First-principles data

WMoPt4, (110) film, about 8 Å thick
functional: HSE06
vacuum work function: 4.96 eV

Ta5Mo4Ni [P4/mmm], (110) surface, 6.8 Å film
functional: r²SCAN
vacuum work function: 4.77 eV

(100)-oriented CaIr₂SiGe surface [I4mm, No. 107], film thickness 4.1 Å
functional: v2-sregTM
vacuum work function: 4.41 eV

(0001)-oriented ZrCu₃ surface [P6₃/mmc, No. 194], film thickness 4.2 Å
functional: WC
vacuum work function: 4.04 eV

(11-20)-oriented NiCuAl₂ surface [R3m, No. 160], film thickness 5.5 Å
functional: LDA
vacuum work function: 4.41 eV

Zr₂NiZn₃, thin film exposing the (10-10) face, ca. 9 Å thick, in the ordered crystal's own setting, outermost Zn sites occupied by Li
functional: HSE12
remark: doubtful
vacuum work function: 3.34 eV

EuHg₃, thin film exposing the (0001) face, ≈8-Å-thick layer
functional: HSE06
remark: not the ground state; doubtful: this k-mesh is coarse for a metal
vacuum work function: 3.51 eV

Sc3Ru3Ge2Si [P-62m], (10-10) surface, 6.0 Å film
functional: r²SCAN
vacuum work function: 3.92 eV